Calculated properties

1. reconstructed C54 TiSi<sub>2</sub>(001) slab with 3.8 F per nm² adsorbed, 1.57 nm² cell: rev-vdW-DF2//r²SCAN+rVV10 (remark: a rebuilt layer, which a real surface needn't reach) work function 5.58 eV, change in work function from the unmodified surface 1.00 eV